Simulation summary

[ωB97M-V//ωB97X-D3(BJ)] gas-phase dissociation WCp(NO)⁺ → WCp⁺ + NO (remark: not checked against measurements; spin-contaminated; a ground state's spin is unsure): dissociation energy at 0 K = 3.30 eV
[ωB97M-V//ωB97X-D3(BJ)] AlH2⁻ + F dissociation channel of isolated AlH2F⁻ (remark: not checked against measurements): dissociation energy at 0 K = 5.94 eV
[ωB97M-V//ωB97X-D3(BJ)] gas-phase cleavage of the Se⁺–S bond in SeS⁺ to give Se⁺ and S (remark: not checked against measurements): dissociation energy at 0 K = 4.37 eV
[ωB97M-V//ωB97X-D3(BJ)] gas-phase dissociation nPrCHO⁺ → CH3CH2CHCHO⁺ (rearranged) + H, parent molecule: butanal (remark: not checked against measurements): dissociation energy at 0 K = 0.88 eV
[ωB97M-V//ωB97X-D3(BJ)] MoOCl⁻ + NH2 dissociation channel of gas-phase MoOCl(NH2)⁻ (remark: not checked against measurements; a ground state's spin is unsure): dissociation energy at 0 K = 3.77 eV
[ωB97M-V//ωB97X-D3(BJ)] GaFCl⁻ + H dissociation channel of isolated GaHFCl⁻ (remark: not checked against measurements): dissociation energy at 0 K = 1.41 eV
[ωB97M-V//ωB97X-D3(BJ)] fragmentation of gaseous GaH2I⁺ to GaH2⁺ and a neutral I atom (remark: not checked against measurements): dissociation energy at 0 K = 0.95 eV
[ωB97M-V//ωB97X-D3(BJ)] gas-phase dissociation WCp(CO)2⁻ → W(CO)2 + Cp⁻ (remark: not checked against measurements; a ground state's spin is unsure): dissociation energy at 0 K = 4.74 eV
[ωB97M-V//ωB97X-D3(BJ)] the gas-phase dissociation GaHFCl⁺ → GaHCl + F⁺ (remark: not checked against measurements): dissociation energy at 0 K = 11.39 eV
[ωB97M-V//ωB97X-D3(BJ)] gas-phase dissociation Rh(C5Me5)(C2H4)⁻ → Rh(C5Me5)⁻ + C2H4 (remark: not checked against measurements): dissociation energy at 0 K = 2.21 eV
[ωB97M-V//ωB97X-D3(BJ)] dissociation of FeH(CO)3⁺ into FeH(CO)2⁺ and CO in the gas phase (remark: not checked against measurements; far from the other functionals; a ground state's spin is unsure; a structure keeps a stray imaginary mode): dissociation energy at 0 K = 1.17 eV
[ωB97M-V//ωB97X-D3(BJ)] gas-phase dissociation PtMe3⁻ → PtMe2⁻ + CH3 (remark: not checked against measurements): dissociation energy at 0 K = 2.35 eV